First-principles data

LaCdPO in R-3m by DFT-r2SCAN → band gap pressure coefficient 22.3 meV/GPa, theoretical dE_g/d ln V -1.90 eV, theoretical logarithmic volume derivative of the minimum direct bandgap -2.13 eV, bulk modulus 85.2 GPa
C5H10N2O in Cc by r2SCAN+rVV10 → band gap pressure coefficient -120 meV/GPa, theoretical dE_g/d ln V 1.38 eV, theoretical logarithmic volume derivative of the minimum direct bandgap 1.20 eV, bulk modulus 11.5 GPa
rhombohedral barium aluminum tantalate in R-3m, #166 by DFT-r2SCAN → band gap pressure coefficient 6.7 meV/GPa, theoretical dE_g/d ln V -0.94 eV, theoretical logarithmic volume derivative of the minimum direct bandgap -0.94 eV, bulk modulus 141 GPa
triclinic Rb$_4$HfO$_4$ in P-1, #2 by DFT-r2SCAN → band gap pressure coefficient 112 meV/GPa, theoretical dE_g/d ln V -3.72 eV, theoretical logarithmic volume derivative of the minimum direct bandgap -4.01 eV, bulk modulus 33.3 GPa
triclinic C$_7$H$_6$N$_6$O$_6$ in P-1, #2 by r2SCAN+rVV10 → band gap pressure coefficient -56.1 meV/GPa, theoretical dE_g/d ln V 1.03 eV, theoretical logarithmic volume derivative of the minimum direct bandgap 0.89 eV, bulk modulus 18.4 GPa
monoclinic LiB$_2$N$_2$H$_{11}$ in P2$_1$/c, #14 by r2SCAN+rVV10 → band gap pressure coefficient 200 meV/GPa, theoretical dE_g/d ln V -2.92 eV, theoretical logarithmic volume derivative of the minimum direct bandgap -2.31 eV, bulk modulus 14.6 GPa
rhombohedral ZnCoF$_6$ in R-3, #148 by r2SCAN+U → band gap pressure coefficient -36.1 meV/GPa, theoretical dE_g/d ln V 1.44 eV, theoretical logarithmic volume derivative of the minimum direct bandgap 1.23 eV, slope of ln(magnetic moment) vs. ln(volume) 0.26, bulk modulus 40.0 GPa
C10H10N8 in P21/c by r2SCAN+rVV10 → band gap pressure coefficient -133 meV/GPa, theoretical dE_g/d ln V 2.03 eV, theoretical logarithmic volume derivative of the minimum direct bandgap 1.73 eV, bulk modulus 15.2 GPa
monoclinic sodium nickel carbonophosphate in P2$_1$/m, #11 by r2SCAN+U → band gap pressure coefficient 16.2 meV/GPa, theoretical dE_g/d ln V -1.18 eV, theoretical logarithmic volume derivative of the minimum direct bandgap -1.13 eV, slope of ln(magnetic moment) vs. ln(volume) 0.01, bulk modulus 72.5 GPa
monoclinic BaCaCoO$_4$ in P2$_1$/m, #11 by r2SCAN+U → band gap pressure coefficient -14.9 meV/GPa, theoretical dE_g/d ln V 0.83 eV, theoretical logarithmic volume derivative of the minimum direct bandgap 0.72 eV, slope of ln(magnetic moment) vs. ln(volume) 0.05, bulk modulus 55.5 GPa
tetragonal PbZr$_3$O$_8$ in I-42m, #121 by DFT-r2SCAN → band gap pressure coefficient 14.3 meV/GPa, theoretical dE_g/d ln V -2.49 eV, theoretical logarithmic volume derivative of the minimum direct bandgap -3.11 eV, bulk modulus 173 GPa
monoclinic C$_4$H$_5$LiO$_2$ in C2/c, #15 by r2SCAN+rVV10 → band gap pressure coefficient -166 meV/GPa, theoretical dE_g/d ln V 2.56 eV, theoretical logarithmic volume derivative of the minimum direct bandgap 1.52 eV, bulk modulus 15.4 GPa
tetragonal NbMo$_2$O$_6$ in P4$_2$nm, #102 by r2SCAN+U → band gap pressure coefficient -6.4 meV/GPa, theoretical dE_g/d ln V 1.48 eV, theoretical logarithmic volume derivative of the minimum direct bandgap 1.62 eV, slope of ln(magnetic moment) vs. ln(volume) 0.30, bulk modulus 232 GPa
monoclinic C$_{16}$H$_{12}$CoN$_2$O$_6$ in P2$_1$/c, #14 by r2SCAN+rVV10 → band gap pressure coefficient -59.0 meV/GPa, theoretical dE_g/d ln V 1.14 eV, theoretical logarithmic volume derivative of the minimum direct bandgap 1.14 eV, slope of ln(magnetic moment) vs. ln(volume) 0.00, bulk modulus 19.3 GPa
Sr2GaWO6 in P21/c by r2SCAN+U → band gap pressure coefficient -8.9 meV/GPa, theoretical dE_g/d ln V 1.59 eV, theoretical logarithmic volume derivative of the minimum direct bandgap 1.60 eV, slope of ln(magnetic moment) vs. ln(volume) 0.20, bulk modulus 178 GPa
triclinic MgNiCo$_5$O$_{12}$ in P1, #1 by r2SCAN+U+rVV10 → band gap pressure coefficient -24.7 meV/GPa, theoretical dE_g/d ln V 1.81 eV, slope of ln(magnetic moment) vs. ln(volume) 0.79, bulk modulus 73.2 GPa
Cu2FeSnSe4 in I-42m by DFT-r2SCAN → band gap pressure coefficient 9.3 meV/GPa, theoretical dE_g/d ln V -0.59 eV, theoretical logarithmic volume derivative of the minimum direct bandgap -1.36 eV, slope of ln(magnetic moment) vs. ln(volume) 0.19, bulk modulus 64.1 GPa
monoclinic Cu$_2$Fe$_2$Ge$_4$O$_{13}$ in P2$_1$/m, #11 by r2SCAN+U → band gap pressure coefficient 1.5 meV/GPa, theoretical dE_g/d ln V -0.13 eV, theoretical logarithmic volume derivative of the minimum direct bandgap -0.13 eV, slope of ln(magnetic moment) vs. ln(volume) 0.02, bulk modulus 87.1 GPa
cubic tripotassium hexafluoroaluminate in Fm-3m, #225 by DFT-r2SCAN → band gap pressure coefficient 129 meV/GPa, theoretical dE_g/d ln V -6.01 eV, theoretical logarithmic volume derivative of the minimum direct bandgap -6.01 eV, bulk modulus 46.4 GPa
monoclinic C$_{10}$H$_8$Br$_2$CdI$_2$N$_2$ in P2$_1$/c, #14 by r2SCAN+rVV10 → band gap pressure coefficient 28.7 meV/GPa, theoretical dE_g/d ln V -0.28 eV, theoretical logarithmic volume derivative of the minimum direct bandgap 0.63 eV, bulk modulus 9.7 GPa
tetragonal ordered In$_{0.5}$Al$_{0.5}$N in I-42d, #122 by DFT-r2SCAN → band gap pressure coefficient 27.3 meV/GPa, theoretical dE_g/d ln V -4.74 eV, theoretical logarithmic volume derivative of the minimum direct bandgap -4.74 eV, bulk modulus 174 GPa
cubic GeAs$_4$Se$_8$ in F-43m, #216 by r2SCAN+rVV10 → band gap pressure coefficient -11.0 meV/GPa, theoretical dE_g/d ln V 0.44 eV, theoretical logarithmic volume derivative of the minimum direct bandgap -0.03 eV, bulk modulus 40.2 GPa
6H-CdI2 in P3m1 by r2SCAN+rVV10 → band gap pressure coefficient -67.8 meV/GPa, theoretical dE_g/d ln V 1.17 eV, theoretical logarithmic volume derivative of the minimum direct bandgap 0.97 eV, bulk modulus 17.3 GPa; vs experimental value: CdI2 (CdI2 type, P-3m1): bulk modulus = 18.04 GPa (298 K, isothermal, Hill average from single-crystal constants, Brillouin scattering)
monoclinic K$_2$SrThS$_4$ in P2/m, #10 by r2SCAN+rVV10 → band gap pressure coefficient -40.2 meV/GPa, theoretical dE_g/d ln V 1.61 eV, theoretical logarithmic volume derivative of the minimum direct bandgap 1.71 eV, bulk modulus 40.1 GPa
RuLaCa2O6 in Pc, no. 7 by DFT-r2SCAN → band gap pressure coefficient -5.8 meV/GPa, theoretical dE_g/d ln V 0.82 eV, theoretical logarithmic volume derivative of the minimum direct bandgap 0.87 eV, slope of ln(magnetic moment) vs. ln(volume) 0.10, bulk modulus 141 GPa
Cu7PS6 in P213 by DFT-r2SCAN → band gap pressure coefficient 8.2 meV/GPa, theoretical dE_g/d ln V -0.59 eV, theoretical logarithmic volume derivative of the minimum direct bandgap -0.47 eV, bulk modulus 71.0 GPa
CaZn3(CO3)4 in R32 by DFT-r2SCAN → band gap pressure coefficient 22.1 meV/GPa, theoretical dE_g/d ln V -2.58 eV, theoretical logarithmic volume derivative of the minimum direct bandgap -2.90 eV, bulk modulus 116 GPa
hexagonal Ac(OH)$_3$ in P6$_3$/m, #176 by DFT-r2SCAN → band gap pressure coefficient 51.4 meV/GPa, theoretical dE_g/d ln V -2.66 eV, theoretical logarithmic volume derivative of the minimum direct bandgap -2.66 eV, bulk modulus 51.8 GPa
monoclinic Pt$_2$IrO$_6$ in C2/m, #12 by r2SCAN+rVV10 → band gap pressure coefficient -4.8 meV/GPa, theoretical dE_g/d ln V 0.26 eV, theoretical logarithmic volume derivative of the minimum direct bandgap 0.08 eV, slope of ln(magnetic moment) vs. ln(volume) -0.12, bulk modulus 54.7 GPa
monoclinic CuNiGe$_2$O$_6$ in C2/c, #15 by r2SCAN+U → band gap pressure coefficient -10.9 meV/GPa, theoretical dE_g/d ln V 1.22 eV, theoretical logarithmic volume derivative of the minimum direct bandgap 1.20 eV, slope of ln(magnetic moment) vs. ln(volume) 0.00, bulk modulus 112 GPa
RhGeTe3 in R-3 by r2SCAN+rVV10 → band gap pressure coefficient -278 meV/GPa, theoretical dE_g/d ln V 7.41 eV, theoretical logarithmic volume derivative of the minimum direct bandgap 2.79 eV, bulk modulus 26.7 GPa
Ag2RuF6 in P4/mnc by DFT-r2SCAN → band gap pressure coefficient -45.5 meV/GPa, theoretical dE_g/d ln V 0.68 eV, theoretical logarithmic volume derivative of the minimum direct bandgap 0.59 eV, slope of ln(magnetic moment) vs. ln(volume) 0.01, bulk modulus 15.0 GPa